Calculations on BaSrPd2 in Amm2 with r2SCAN meta-GGA (remark: metallic, and in good metals electrons carry most of the heat) yield a bulk modulus divided by modulus of rigidity of 2.15, a compressional wave velocity of 3.11 km/s, a transverse elastic wave velocity vt of 1.67 km/s, a mean sound velocity vm of 1.86 km/s, a Debye temperature of 181 K and a lower limit of lattice thermal conductivity of 0.38 W/(m K).
With r2SCAN meta-GGA, we obtain for Nb10Si7 in P-31m (remark: metallic, and in good metals electrons carry most of the heat) a bulk modulus divided by modulus of rigidity of 1.73, a compressional wave velocity of 7.14 km/s, a transverse elastic wave velocity vt of 4.08 km/s, a mean sound velocity vm of 4.53 km/s, a Debye temperature of 536 K and a lower limit of lattice thermal conductivity of 1.3 W/(m K).